Simulation summary

| formula | symmetry | case | method | remark | result |
|---|---|---|---|---|---|
| orthorhombic LiTiON | No. 74 | - | r²SCAN | - | volume 9.2 Å³/atom |
| orthorhombic EuCuScS3 | No. 63 | - | r2SCAN+rVV10 | the magnetic order is undecided | net moment 0.00 μB/atom |
| tetragonal MnGaAl | No. 129 | - | r²SCAN | - | largest atomic moment 3.25 μB; magnetisation 0.00 T; size of the spin polarisation at Fermi level 0.0 %; lead of parallel spins over the best other order -18.9 meV per magnetic atom |
| K2CoH5 | Fmm2 | - | r²SCAN | - | energy of formation -0.05 eV/atom |
| TaCoGe | Pnma | double counting: fixed, kelvin: 600 | PBEsol+DMFT at 600 K with a fixed double counting | - | magnetic ions' share of the states at the poorer edge of the gap by DMFT, taken as 0 if there is no gap or a wide band sets it 0.0 % |
| hexagonal Ga2SeS | No. 186 | - | HSE06 | - | computed band gap 2.35 eV |
| beta-MnSe | - | - | HSE06 | - | largest atomic moment 4.40 μB; magnetisation 0.00 T; lead of parallel spins over the best other order -83 meV per magnetic atom |
| Ra2MgMoO6 | P-3m1 | - | r2SCAN+rVV10 | - | net moment 0.00 μB/atom |
| SrFe(SO4)2 | P-1 | - | r2SCAN+U | - | computed least direct gap 3.47 eV |
| BaCa2 | P63/mmc | - | r²SCAN | - | density 2.26 g/cm³; cohesive energy 2.04 eV/atom |
| orthorhombic BaMnP2 | No. 38 | - | r²SCAN | - | volume 23.9 Å³/atom |
| orthorhombic KAlSiS4 | No. 23 | - | HSE06 | - | computed band gap 4.68 eV |
| LiRhO2 | Fd-3m | - | PBE | - | energy of formation -1.21 eV/atom |
| tetragonal YScAs | No. 139 | - | PBE | - | net moment 0.18 μB/atom |
| rhombohedral KY(SO4)2 | No. 155 | - | HSE06 | - | computed least direct gap 7.46 eV; density 2.84 g/cm³; energy above competing phases 17 meV/atom |
| orthorhombic Gd4BiO4Br | No. 65 | - | r2SCAN+rVV10 | - | volume 19.5 Å³/atom |